Relaxed structures from a DFT study of interstitial H near the interface of amorphous Al2O3 on bixbyite In2O3(001)

They can include metastable forms and reference structures, such as a clean host or a free molecule. Learned potentials proposed many of the starting structures, and made any amorphous part.

A periodic cell (Al44HIn48O138, net moment 1 μB), relaxed in r2SCAN:
231
Lattice="10.1571 0 0 0 10.1571 0 0 0 26.5713" pbc="T T T"
O 6.531 3.966 0.188
O 2.011 4.52 0.17
O 3.863 9.414 0.32
In 0.158 4.998 0.902
In 2.639 7.741 0.931
In 7.885 2.588 1.089
In 5.219 5.388 1.142
In 7.557 7.739 1.121
In 0.196 9.803 1.073
In 2.674 2.776 1.192
In 5.242 0.533 1.262
H 7.914 4.983 1.825
O 9.298 1.257 2.12
O 1.178 6.422 2.106
O 6.278 9.068 2.133
O 4.136 4.002 2.227
O 8.58 4.405 2.251
O 3.975 6.763 2.288
O 9.045 8.646 2.445
O 1.698 9.138 2.404
O 3.623 1.322 2.53
O 6.746 6.262 2.468
O 6.497 1.716 2.611
O 1.244 3.639 2.588
In 7.795 0.091 3.349
In 2.611 5.214 3.305
In 0.458 7.739 3.644
In 5.476 7.721 3.649
In 10.047 2.569 3.732
In 4.894 2.664 3.753
In 2.669 0.111 3.99
In 7.729 5.259 4.149
O 3.982 8.692 4.749
O 6.43 3.665 4.817
O 9.076 6.808 4.806
O 8.754 1.228 4.88
O 1.387 1.66 4.852
O 3.628 4.117 4.9
O 1.701 6.335 4.862
O 6.763 9.161 4.853
O 9.206 4.004 5.134
O 6.273 6.441 5.242
O 1.231 9.083 5.203
O 4.105 1.315 5.265
In 7.767 2.67 6.224
In 0.148 5.56 6.215
In 2.655 7.757 6.221
In 7.738 7.781 6.234
In 5.217 9.949 6.217
In 0.164 0.456 6.26
In 2.699 2.679 6.252
In 5.188 4.882 6.252
O 6.33 1.351 7.184
O 1.247 4.026 7.196
O 4.082 6.428 7.204
O 9.174 9.101 7.199
O 6.799 4.116 7.542
O 8.724 6.333 7.538
O 3.628 9.195 7.543
O 1.714 1.267 7.595
O 9.112 1.724 7.636
O 1.324 6.798 7.646
O 6.401 8.746 7.637
O 4.014 3.655 7.687
In 7.746 0.162 8.419
In 2.668 5.239 8.447
In 0.489 2.696 8.775
In 5.573 2.699 8.785
In 4.853 7.787 8.761
In 9.948 7.771 8.773
In 2.679 0.161 9.119
In 7.762 5.243 9.092
O 6.415 6.828 9.842
O 4.012 1.739 9.941
O 9.113 3.669 9.877
O 1.326 8.755 9.895
O 8.72 9.214 9.949
O 6.794 1.285 9.952
O 1.705 4.127 9.993
O 3.628 6.38 9.977
O 6.364 4.069 10.309
O 9.187 6.436 10.335
O 4.089 9.154 10.326
O 1.25 1.367 10.366
In 5.193 0.54 11.331
In 7.791 2.723 11.286
In 0.141 4.89 11.312
In 5.253 5.619 11.29
In 2.679 7.826 11.307
In 7.724 7.798 11.287
In 0.115 10.002 11.309
In 2.675 2.689 11.355
O 4.135 4.051 12.182
O 6.28 9.144 12.241
O 9.188 1.387 12.388
O 1.233 6.441 12.351
O 6.425 1.83 12.633
O 6.805 6.378 12.623
O 8.763 4.134 12.662
O 4.029 6.895 12.699
O 9.093 8.775 12.658
O 1.681 9.205 12.668
O 1.371 3.666 12.778
O 3.622 1.33 12.862
In 7.679 0.153 13.424
In 2.737 5.291 13.396
In 4.934 2.781 13.838
In 0.406 7.756 13.809
In 9.993 2.755 13.936
In 5.508 7.776 13.936
In 7.891 5.339 14.17
In 2.549 0.098 14.278
O 3.905 4.344 14.838
O 8.937 7.003 14.912
O 6.973 8.997 14.881
O 4.15 9.094 15.02
O 1.076 1.456 15.114
O 6.738 3.61 15.07
O 8.688 1.152 15.205
O 5.802 1.303 15.188
O 2.123 6.321 15.249
O 6.128 6.198 15.279
O 9.373 4.192 15.383
O 1.111 8.943 15.445
Al 7.265 2.04 15.78
Al 7.993 8.107 15.937
Al 4.767 0.22 16.07
Al 10.139 0.212 16.104
Al 6.002 4.755 16.229
O 3.349 1.233 16.33
Al 3.102 4.999 16.298
O 1.654 3.935 16.459
Al 1.726 7.38 16.654
Al 1.908 2.143 16.767
Al 0.096 4.818 16.761
O 9.128 9.088 16.92
O 4.643 4.112 17.163
O 0.195 6.546 17.254
O 7.042 7.656 17.347
O 7.462 4.901 17.369
O 7.339 2.114 17.547
O 5.644 10.004 17.52
O 0.605 1.129 17.552
O 3.049 6.272 17.593
O 1.447 8.593 17.988
Al 9.851 8.135 18.328
Al 8.023 3.527 18.409
O 9.794 4 18.381
Al 7.458 6.331 18.376
O 2.417 2.825 18.537
Al 5.87 8.453 18.465
Al 4.143 3.232 18.593
Al 6.537 0.886 18.698
O 4.193 8.237 18.951
O 5.942 6.507 19.227
Al 0.73 0.721 19.282
Al 3.809 6.427 19.29
Al 2.583 8.772 19.297
O 5.008 1.837 19.38
O 8.772 6.972 19.413
Al 1.091 3.601 19.479
O 6.831 9.44 19.562
O 9.736 9.521 19.622
O 6.912 3.933 19.701
O 4.202 4.588 19.709
O 2.427 0.294 19.78
O 7.707 1.466 20.027
O 2.194 7.263 20.106
O 0.27 2.187 20.208
O 1.816 4.728 20.641
Al 5.902 5.288 20.595
Al 8.221 9.873 20.646
Al 3.934 1.018 20.764
Al 6.496 2.576 20.905
O 4.378 6.352 21.195
Al 8.501 6.83 21.218
Al 1.55 6.327 21.435
O 3.093 2.437 21.526
Al 3.625 4.23 21.491
Al 9.309 2.291 21.634
O 5.551 1.221 21.726
O 7.258 5.725 21.678
O 5.443 3.935 21.778
O 7.854 8.411 21.773
O 3.735 9.489 21.76
O 9.997 6.177 21.939
O 9.147 0.552 22.027
O 7.783 2.99 22.084
Al 3.994 7.73 22.206
O 0.219 3.396 22.578
O 2.35 7.307 22.738
O 1.473 0.936 22.936
Al 1.904 2.804 22.917
Al 6.904 4.23 23.072
O 2.825 4.461 23.082
Al 2.925 10.143 23.179
Al 6.917 8.319 23.319
Al 10.148 0.052 23.387
Al 9.947 4.983 23.353
Al 5.709 1.193 23.47
O 5.205 7.768 23.508
O 0.108 8.544 23.916
O 6.88 10.029 23.961
O 4.087 0.914 24.11
O 8.416 4.704 24.115
O 6.107 5.409 24.127
O 6.159 2.732 24.165
O 7.943 7.407 24.397
O 0.878 5.826 24.491
Al 1.747 7.633 24.475
O 2.512 9.284 24.606
O 1.706 2.996 24.689
O 9.47 1.02 24.771
Al 4.856 6.38 24.882
Al 2.453 4.781 24.999
Al 7.489 5.832 25.202
O 3.146 6.752 25.311
Al 7.903 0.324 25.356
Al 9.444 7.784 25.37
Al 0.458 2.175 25.591
Al 5.329 3.2 25.647
O 4.245 4.601 25.561
Al 3.214 0.418 25.731
O 6.057 6.739 26.263
O 0.882 8.017 26.276
O 8.608 9.139 26.3
O 4.214 1.949 26.432
O 1.566 1.078 26.546
O 6.897 1.134 26.484
O 8.79 6.338 26.49
O 9.595 3.183 26.559

A periodic cell (Al44HIn48O138, charge -1), relaxed in r2SCAN:
231
Lattice="10.1571 0 0 0 10.1571 0 0 0 26.5713" pbc="T T T"
O 8.967 6.522 0.009
O 9.689 3.172 0.063
O 1.992 4.553 0.273
O 3.877 9.472 0.365
O 5.863 3.621 0.526
In 7.789 2.849 1.02
In 2.682 7.785 0.964
In 0.068 4.982 1.073
In 7.581 7.77 1.117
In 0.193 9.889 1.088
In 5.276 0.634 1.231
In 2.675 2.813 1.256
In 5.308 5.428 1.323
O 9.262 1.273 2.106
O 6.29 9.122 2.111
O 1.178 6.46 2.157
O 4.055 4.103 2.361
O 3.984 6.833 2.373
O 1.693 9.196 2.431
O 3.629 1.361 2.544
O 8.703 4.163 2.494
O 6.776 6.367 2.543
O 9.044 8.685 2.472
O 6.463 1.745 2.663
O 1.305 3.658 2.676
In 7.788 0.16 3.297
In 2.587 5.27 3.358
In 0.442 7.793 3.645
In 9.914 2.684 3.654
In 5.497 7.799 3.655
In 4.883 2.708 3.76
In 2.632 0.182 3.994
In 7.762 5.249 4.066
O 1.309 1.732 4.837
O 6.403 3.709 4.843
O 9.078 6.835 4.817
O 3.976 8.751 4.773
O 8.701 1.285 4.887
O 1.683 6.389 4.909
O 6.763 9.218 4.855
O 3.606 4.17 4.981
O 1.219 9.134 5.225
O 4.064 1.36 5.287
O 9.172 4.052 5.275
O 6.284 6.467 5.254
In 0.116 0.522 6.215
In 2.65 2.724 6.236
In 7.743 2.714 6.226
In 0.121 5.604 6.23
In 2.641 7.805 6.222
In 7.723 7.805 6.204
In 5.202 9.988 6.199
In 5.186 4.923 6.25
O 6.305 1.38 7.193
O 1.228 4.07 7.228
O 4.067 6.464 7.215
O 9.155 9.14 7.187
O 1.685 1.298 7.594
O 6.769 4.141 7.572
O 8.699 6.385 7.566
O 6.384 8.773 7.633
O 3.617 9.228 7.556
O 9.082 1.748 7.657
O 3.991 3.681 7.712
O 1.31 6.838 7.666
In 7.727 0.183 8.403
In 2.652 5.261 8.441
In 0.472 2.716 8.767
In 5.546 2.72 8.782
In 4.84 7.812 8.752
In 9.921 7.805 8.762
In 2.653 0.181 9.109
In 7.745 5.262 9.094
O 6.392 6.843 9.845
O 3.994 1.74 9.941
O 9.093 3.68 9.876
O 1.304 8.774 9.898
O 8.696 9.232 9.947
O 6.769 1.293 9.953
O 1.692 4.141 9.999
O 3.611 6.395 9.976
O 6.351 4.078 10.318
O 9.171 6.451 10.342
O 4.067 9.163 10.328
O 1.228 1.377 10.369
In 5.176 0.541 11.331
In 2.661 2.692 11.349
In 7.766 2.722 11.282
In 0.118 4.891 11.304
In 5.228 5.621 11.281
In 2.663 7.831 11.302
In 7.707 7.806 11.284
In 0.099 10.006 11.311
O 4.124 4.041 12.169
O 6.264 9.143 12.245
O 1.217 6.437 12.338
O 9.158 1.379 12.384
O 6.408 1.824 12.643
O 8.736 4.125 12.644
O 6.785 6.376 12.613
O 4.012 6.885 12.691
O 9.079 8.776 12.654
O 1.667 9.198 12.668
O 1.341 3.656 12.759
O 3.612 1.31 12.851
In 7.655 0.138 13.442
In 2.719 5.275 13.375
In 0.389 7.744 13.802
In 4.912 2.741 13.864
In 9.978 2.732 13.921
In 5.506 7.746 13.938
In 7.857 5.316 14.153
In 2.564 0.063 14.286
O 3.807 4.249 14.807
O 8.909 6.986 14.876
O 6.973 8.961 14.898
O 4.155 9.032 15.01
O 1.06 1.415 15.076
O 6.71 3.573 15.093
O 8.677 1.129 15.208
O 5.803 1.235 15.202
O 2.122 6.29 15.228
O 9.333 4.174 15.333
O 6.092 6.144 15.262
O 1.106 8.905 15.443
Al 7.248 2.003 15.791
Al 8.002 8.078 15.959
Al 4.786 0.126 16.095
Al 10.139 0.176 16.093
O 3.348 1.158 16.253
Al 6.032 4.742 16.273
Al 3.054 4.928 16.275
O 1.598 3.871 16.408
Al 1.922 2.09 16.719
Al 0.055 4.78 16.715
Al 1.686 7.313 16.654
O 9.144 9.064 16.927
O 4.631 4.084 17.118
O 0.126 6.512 17.193
O 7.467 4.872 17.401
O 7.077 7.593 17.365
O 0.642 1.073 17.523
O 7.304 2.061 17.555
O 2.869 6.13 17.609
O 5.597 9.889 17.583
O 1.486 8.509 18.013
O 9.764 3.932 18.299
O 2.461 2.768 18.448
Al 8.007 3.464 18.42
Al 7.612 6.314 18.413
Al 9.889 8.129 18.363
Al 4.178 3.187 18.561
Al 5.873 8.286 18.585
Al 6.527 0.81 18.721
O 4.163 7.981 18.954
Al 0.783 0.695 19.262
Al 1.102 3.59 19.328
Al 2.635 8.716 19.339
O 5.025 1.798 19.364
Al 3.335 6.188 19.383
O 6.236 6.593 19.413
O 8.925 6.949 19.45
O 6.838 9.405 19.604
O 9.761 9.529 19.6
O 6.956 3.912 19.736
O 4.302 4.545 19.664
O 2.486 0.267 19.752
O 7.743 1.454 20.031
O 0.32 2.185 20.134
O 1.873 4.93 20.148
O 2.13 7.341 20.285
Al 5.973 5.327 20.62
Al 8.261 9.823 20.662
Al 3.975 1.004 20.768
Al 6.526 2.576 20.936
O 4.316 6.255 21.21
Al 8.602 6.781 21.265
Al 3.751 4.23 21.434
Al 9.285 2.264 21.535
O 3.143 2.473 21.495
Al 1.701 6.175 21.606
O 5.576 1.23 21.728
O 7.339 5.683 21.749
O 5.491 3.95 21.813
O 7.933 8.367 21.807
O 3.788 9.486 21.75
O 9.209 0.535 21.986
O 10.103 6.127 21.972
O 7.788 2.93 22.129
Al 4.04 7.707 22.208
O 0.194 3.386 22.423
O 2.478 4.675 22.598
Al 1.855 2.852 22.789
O 2.442 7.345 22.845
O 1.529 0.973 22.928
Al 7.011 4.236 23.137
Al 2.977 10.153 23.176
Al 0.029 0.095 23.384
Al 10.069 4.947 23.357
Al 6.995 8.277 23.372
Al 5.768 1.19 23.481
O 5.279 7.7 23.487
O 0.152 8.601 23.94
O 6.935 10.021 23.974
O 4.141 0.924 24.088
O 8.554 4.679 24.097
O 6.188 2.721 24.219
O 6.247 5.372 24.268
O 0.927 5.893 24.529
O 8.004 7.391 24.483
Al 1.81 7.689 24.538
O 1.638 3.183 24.564
O 2.564 9.323 24.613
O 9.489 1.106 24.719
Al 4.904 6.319 24.918
O 4.09 4.555 25.106
Al 2.345 4.898 25.162
Al 7.676 5.749 25.318
Al 7.945 0.402 25.369
Al 9.508 7.87 25.419
O 3.191 6.797 25.461
Al 0.486 2.246 25.553
Al 5.124 3.196 25.567
Al 3.192 0.428 25.751
O 0.964 8.141 26.298
O 8.658 9.231 26.311
O 4.05 1.942 26.371
O 6.008 6.727 26.364
O 1.549 1.117 26.494
O 6.95 1.188 26.52
H 7.721 4.601 26.502

A periodic cell (Al44HIn48O138, charge -1), relaxed in r2SCAN:
231
Lattice="10.1571 0 0 0 10.1571 0 0 0 26.5713" pbc="T T T"
O 6.538 3.972 0.164
O 2.008 4.507 0.157
O 3.866 9.404 0.308
In 0.163 4.988 0.914
In 2.636 7.738 0.94
In 7.884 2.59 1.09
In 7.565 7.734 1.126
In 0.196 9.804 1.08
In 2.678 2.772 1.195
In 5.232 5.385 1.153
In 5.242 0.525 1.263
H 7.918 4.995 1.836
O 9.298 1.257 2.114
O 1.182 6.42 2.103
O 6.279 9.061 2.129
O 4.144 3.994 2.22
O 8.582 4.401 2.244
O 3.98 6.757 2.283
O 9.048 8.643 2.44
O 1.702 9.134 2.398
O 3.624 1.315 2.523
O 6.756 6.253 2.463
O 6.498 1.715 2.6
O 1.245 3.639 2.581
In 2.617 5.211 3.312
In 7.796 0.088 3.354
In 0.457 7.734 3.649
In 10.05 2.566 3.735
In 5.475 7.717 3.655
In 4.898 2.658 3.756
In 2.671 0.107 3.993
In 7.733 5.251 4.156
O 6.433 3.657 4.82
O 9.076 6.804 4.808
O 3.98 8.688 4.752
O 8.756 1.221 4.883
O 1.391 1.657 4.851
O 3.631 4.111 4.899
O 1.701 6.33 4.864
O 6.762 9.157 4.853
O 9.211 3.998 5.137
O 6.273 6.436 5.242
O 1.23 9.078 5.202
O 4.108 1.312 5.264
In 7.769 2.664 6.228
In 0.15 5.553 6.22
In 2.656 7.753 6.224
In 7.739 7.777 6.237
In 5.217 9.946 6.22
In 0.165 0.449 6.262
In 2.701 2.674 6.255
In 5.189 4.878 6.254
O 6.329 1.347 7.193
O 1.249 4.019 7.204
O 4.084 6.423 7.211
O 9.177 9.095 7.207
O 6.798 4.111 7.548
O 8.726 6.328 7.544
O 3.63 9.19 7.549
O 1.714 1.262 7.599
O 9.111 1.717 7.643
O 6.404 8.741 7.642
O 4.014 3.65 7.692
O 1.328 6.792 7.654
In 7.747 0.156 8.421
In 2.67 5.233 8.451
In 0.49 2.691 8.776
In 5.573 2.693 8.787
In 4.855 7.781 8.761
In 9.95 7.765 8.774
In 2.681 0.155 9.12
In 7.764 5.236 9.093
O 6.416 6.821 9.85
O 9.116 3.663 9.886
O 1.326 8.75 9.904
O 6.796 1.277 9.962
O 4.014 1.733 9.953
O 1.709 4.122 10.005
O 3.631 6.371 9.988
O 8.719 9.21 9.96
O 6.366 4.06 10.32
O 9.188 6.432 10.345
O 4.091 9.146 10.334
O 1.251 1.363 10.375
In 5.198 0.531 11.329
In 7.794 2.715 11.287
In 0.144 4.886 11.312
In 5.255 5.612 11.289
In 2.679 7.818 11.307
In 7.724 7.791 11.286
In 0.114 9.996 11.307
In 2.675 2.683 11.357
O 4.138 4.044 12.195
O 6.278 9.135 12.252
O 9.193 1.38 12.401
O 1.234 6.433 12.364
O 6.431 1.82 12.644
O 6.805 6.372 12.633
O 8.769 4.126 12.672
O 4.027 6.891 12.71
O 9.089 8.769 12.668
O 1.677 9.196 12.677
O 1.381 3.66 12.797
O 3.624 1.324 12.876
In 7.682 0.144 13.423
In 2.744 5.285 13.4
In 4.938 2.777 13.834
In 0.402 7.75 13.807
In 9.998 2.748 13.936
In 5.51 7.774 13.935
In 7.895 5.334 14.17
In 2.549 0.088 14.274
O 3.931 4.357 14.852
O 8.939 6.995 14.925
O 6.97 8.998 14.891
O 4.145 9.087 15.035
O 1.08 1.445 15.124
O 6.742 3.604 15.072
O 8.689 1.141 15.217
O 5.796 1.304 15.202
O 6.136 6.203 15.289
O 2.121 6.308 15.26
O 9.373 4.179 15.393
O 1.111 8.931 15.455
Al 7.266 2.034 15.78
Al 7.986 8.099 15.939
Al 4.763 0.217 16.077
Al 10.136 0.202 16.107
Al 5.987 4.748 16.217
Al 3.102 4.997 16.303
O 3.351 1.23 16.357
O 1.658 3.928 16.466
Al 1.724 7.38 16.652
Al 1.904 2.133 16.77
Al 0.1 4.813 16.761
O 9.125 9.078 16.925
O 4.643 4.104 17.172
O 0.199 6.538 17.263
O 7.453 4.896 17.367
O 7.038 7.655 17.354
O 7.34 2.106 17.549
O 5.643 9.998 17.525
O 0.599 1.119 17.557
O 3.053 6.269 17.598
O 1.445 8.587 17.995
Al 9.849 8.123 18.329
Al 8.018 3.525 18.402
O 9.79 3.994 18.381
Al 7.448 6.323 18.374
O 2.411 2.814 18.542
Al 5.865 8.449 18.467
Al 4.137 3.219 18.593
Al 6.538 0.878 18.699
O 4.191 8.233 18.958
O 5.931 6.494 19.225
Al 0.726 0.709 19.284
Al 3.811 6.419 19.292
Al 2.58 8.761 19.303
O 5.006 1.827 19.381
O 8.765 6.962 19.411
Al 1.084 3.59 19.477
O 6.827 9.432 19.566
O 9.733 9.508 19.625
O 6.908 3.92 19.698
O 4.199 4.577 19.71
O 2.422 0.284 19.782
O 7.705 1.454 20.029
O 2.192 7.251 20.108
O 0.263 2.175 20.205
O 1.81 4.718 20.632
Al 5.899 5.276 20.594
Al 8.218 9.862 20.649
Al 3.934 1.006 20.765
Al 6.493 2.565 20.904
O 4.376 6.343 21.194
Al 8.5 6.82 21.217
Al 1.551 6.313 21.439
O 3.092 2.427 21.519
Al 3.622 4.218 21.484
Al 9.303 2.28 21.631
O 5.549 1.21 21.724
O 7.258 5.713 21.668
O 5.44 3.923 21.774
O 7.852 8.4 21.772
O 3.733 9.479 21.755
O 9.994 6.165 21.933
O 9.144 0.541 22.025
O 7.779 2.98 22.08
Al 3.993 7.721 22.208
O 0.213 3.387 22.566
O 2.345 7.304 22.733
O 1.471 0.926 22.922
Al 1.898 2.796 22.908
Al 6.902 4.216 23.075
O 2.813 4.458 23.064
Al 2.922 10.133 23.175
Al 6.918 8.308 23.322
Al 10.148 0.044 23.386
Al 9.942 4.971 23.351
Al 5.708 1.181 23.471
O 5.206 7.763 23.503
O 0.103 8.536 23.906
O 6.883 10.021 23.957
O 4.085 0.905 24.101
O 8.412 4.689 24.111
O 6.109 5.405 24.113
O 6.156 2.724 24.156
O 7.945 7.39 24.389
O 0.876 5.814 24.477
Al 1.743 7.624 24.477
O 2.509 9.277 24.6
O 1.702 2.989 24.674
O 9.471 1.018 24.762
Al 4.853 6.358 24.881
Al 2.451 4.777 24.993
Al 7.485 5.817 25.208
O 3.145 6.733 25.288
Al 7.906 0.321 25.355
Al 9.442 7.773 25.369
O 4.242 4.584 25.535
Al 0.46 2.171 25.59
Al 5.33 3.189 25.644
Al 3.213 0.412 25.73
O 6.053 6.728 26.253
O 0.886 7.998 26.259
O 8.609 9.133 26.29
O 4.215 1.941 26.423
O 1.571 1.071 26.531
O 6.894 1.14 26.47
O 9.594 3.179 26.548
O 8.79 6.33 26.483

A periodic cell (Al44HIn48O138, charge -1), relaxed in r2SCAN:
231
Lattice="10.1571 0 0 0 10.1571 0 0 0 26.5713" pbc="T T T"
O 6.577 3.988 0.112
O 1.988 4.519 0.18
O 3.875 9.382 0.313
In 0.132 4.919 1.033
In 5.138 5.346 1.03
In 2.632 7.731 0.965
In 7.885 2.623 1.141
In 7.563 7.752 1.056
In 0.196 9.789 1.073
In 2.699 2.767 1.189
In 5.252 0.497 1.272
H 7.558 5.342 1.877
O 9.299 1.2 2.102
O 1.21 6.408 2.127
O 6.267 8.979 2.136
O 4.176 3.979 2.22
O 6.925 6.013 2.239
O 4.047 6.746 2.285
O 9.034 8.6 2.425
O 1.697 9.126 2.404
O 3.631 1.297 2.523
O 8.716 4.154 2.455
O 6.488 1.665 2.615
O 1.336 3.612 2.616
In 2.643 5.201 3.332
In 7.818 0.069 3.353
In 9.977 2.644 3.687
In 0.453 7.724 3.654
In 5.404 7.775 3.696
In 4.904 2.639 3.76
In 2.618 0.149 3.996
In 7.796 5.159 4.159
O 1.336 1.697 4.837
O 6.432 3.631 4.839
O 9.071 6.781 4.8
O 3.928 8.733 4.775
O 8.728 1.242 4.874
O 3.643 4.11 4.901
O 1.705 6.333 4.88
O 6.734 9.172 4.855
O 6.277 6.413 5.102
O 1.197 9.09 5.201
O 4.076 1.325 5.274
O 9.222 3.984 5.273
In 0.136 0.477 6.244
In 2.673 2.689 6.246
In 5.193 4.886 6.236
In 0.151 5.565 6.247
In 2.63 7.772 6.238
In 7.73 7.774 6.207
In 5.191 9.969 6.236
In 7.761 2.657 6.258
O 6.31 1.35 7.211
O 1.26 4.034 7.229
O 4.096 6.438 7.191
O 9.158 9.102 7.191
O 8.709 6.349 7.545
O 1.7 1.267 7.593
O 6.784 4.129 7.553
O 6.391 8.732 7.622
O 3.617 9.197 7.562
O 9.098 1.709 7.666
O 4.011 3.658 7.684
O 1.325 6.802 7.672
In 7.732 0.149 8.422
In 2.68 5.234 8.453
In 0.485 2.695 8.779
In 5.559 2.707 8.793
In 4.851 7.786 8.761
In 9.936 7.782 8.772
In 2.668 0.167 9.122
In 7.758 5.247 9.095
O 9.111 3.672 9.885
O 6.411 6.83 9.854
O 1.316 8.758 9.906
O 6.787 1.282 9.964
O 4.006 1.74 9.955
O 1.708 4.129 10.013
O 3.631 6.378 9.984
O 8.71 9.215 9.961
O 6.363 4.067 10.323
O 9.184 6.439 10.345
O 4.084 9.153 10.335
O 1.245 1.37 10.378
In 5.193 0.535 11.329
In 7.791 2.718 11.285
In 0.141 4.893 11.312
In 5.252 5.618 11.293
In 2.674 7.824 11.305
In 7.721 7.795 11.291
In 0.11 10.001 11.309
In 2.67 2.689 11.362
O 4.137 4.049 12.195
O 6.274 9.139 12.253
O 9.189 1.384 12.401
O 1.233 6.438 12.363
O 6.429 1.825 12.644
O 6.803 6.375 12.636
O 8.767 4.129 12.671
O 4.024 6.896 12.708
O 9.086 8.774 12.668
O 1.674 9.201 12.677
O 1.379 3.665 12.801
O 3.622 1.328 12.877
In 7.676 0.148 13.425
In 2.742 5.288 13.402
In 4.937 2.779 13.836
In 0.4 7.754 13.806
In 9.997 2.749 13.937
In 5.509 7.774 13.937
In 7.895 5.334 14.171
In 2.55 0.09 14.276
O 3.929 4.356 14.851
O 8.94 6.995 14.924
O 6.97 8.997 14.891
O 4.145 9.086 15.035
O 1.08 1.446 15.125
O 6.742 3.603 15.072
O 8.691 1.141 15.216
O 5.798 1.302 15.201
O 6.135 6.2 15.29
O 2.124 6.307 15.26
O 9.374 4.18 15.393
O 1.111 8.93 15.454
Al 7.267 2.033 15.78
Al 7.989 8.1 15.938
Al 4.765 0.215 16.078
Al 10.138 0.202 16.107
Al 5.991 4.746 16.22
Al 3.105 4.995 16.303
O 3.353 1.228 16.357
O 1.66 3.926 16.467
Al 1.726 7.378 16.651
Al 1.907 2.131 16.772
Al 0.102 4.811 16.763
O 9.127 9.078 16.925
O 4.645 4.101 17.172
O 0.201 6.537 17.262
O 7.458 4.891 17.366
O 7.043 7.65 17.353
O 7.342 2.101 17.548
O 5.645 9.991 17.525
O 0.601 1.118 17.558
O 3.055 6.266 17.598
O 1.448 8.585 17.992
Al 9.851 8.121 18.328
Al 8.022 3.519 18.401
O 9.795 3.991 18.383
Al 7.455 6.319 18.372
O 2.415 2.811 18.544
Al 5.87 8.441 18.468
Al 4.142 3.215 18.594
Al 6.542 0.87 18.698
O 4.195 8.228 18.96
O 5.937 6.489 19.221
Al 0.73 0.705 19.284
Al 3.813 6.413 19.292
Al 2.583 8.757 19.3
O 5.009 1.822 19.38
O 8.769 6.958 19.41
Al 1.09 3.587 19.481
O 6.832 9.422 19.566
O 9.738 9.504 19.625
O 6.911 3.915 19.694
O 4.202 4.572 19.711
O 2.426 0.28 19.782
O 7.709 1.445 20.023
O 2.194 7.245 20.102
O 0.27 2.171 20.207
O 1.818 4.713 20.639
Al 5.902 5.269 20.59
Al 8.224 9.858 20.649
Al 3.938 1.002 20.765
Al 6.5 2.557 20.899
O 4.384 6.34 21.19
Al 8.503 6.813 21.215
Al 1.551 6.31 21.436
O 3.097 2.419 21.526
Al 3.628 4.21 21.491
Al 9.319 2.276 21.638
O 5.559 1.198 21.719
O 7.259 5.709 21.667
O 5.447 3.913 21.771
O 7.864 8.395 21.775
O 3.737 9.478 21.754
O 9.996 6.156 21.928
O 9.153 0.537 22.028
O 7.79 2.976 22.069
Al 3.998 7.721 22.196
O 0.227 3.384 22.571
O 2.353 7.301 22.723
O 1.478 0.924 22.94
Al 1.911 2.795 22.925
Al 6.909 4.205 23.065
O 2.834 4.449 23.079
Al 2.927 10.128 23.177
Al 6.943 8.294 23.33
Al 10.152 0.04 23.394
Al 9.944 4.967 23.352
Al 5.717 1.159 23.464
O 5.22 7.757 23.49
O 0.113 8.529 23.907
O 6.895 10.007 23.968
O 4.094 0.895 24.102
O 6.17 2.701 24.143
O 8.415 4.665 24.106
O 6.103 5.377 24.115
O 7.955 7.348 24.389
O 0.872 5.827 24.469
Al 1.753 7.613 24.47
O 2.532 9.257 24.598
O 1.704 2.998 24.689
O 9.479 1.02 24.765
Al 4.871 6.387 24.838
Al 2.447 4.784 25.017
Al 7.487 5.764 25.228
O 3.157 6.699 25.257
Al 7.916 0.332 25.364
Al 9.461 7.73 25.36
Al 0.467 2.169 25.602
Al 5.359 3.157 25.636
O 4.251 4.554 25.582
Al 3.223 0.395 25.734
O 6.043 6.741 26.23
O 0.902 7.99 26.26
O 8.621 9.118 26.263
O 4.237 1.918 26.427
O 1.586 1.059 26.526
O 6.912 1.141 26.497
O 8.795 6.306 26.492
O 9.597 3.163 26.567
